We ran HSE06, as a correction to r2SCAN+rVV10 on Cr2TiO8(100) (P213) and found that its ionisation energy (IE) of the most stable crystal face calculated with HSE06 is 9.92 eV and its HSE06 electron affinity is 6.72 eV.
We ran DFT-PBEsol on PdPtTlIn (Cmcm) and found that its volume per atom is 18.7 Å³/atom.
We ran r2SCAN+rVV10, against HSE06's band edges on the H_i defect in CdBe4Te5 (I-4m2) and found that its donor ionisation energy (E_C − E_D) is 1.83 eV, its energy of the defect's acceptor level (E_VBM = 0) is 0.65 eV, its ionisation energy of the defect's deepest level with respect to the closer band edge is 0.65 eV and its formation energy of H_i⁺ at the VBM is 1.46 eV.
When InZr2N2 (R3m) is calculated with DFT (r2SCAN), the K_0 is 136 GPa.